DFT results

BLYP predicts that Hf₄Zr₃Mn (Pmm2) (strained +2.25% in shear between [001] and [010]) has a calculated band gap of 0.00 eV.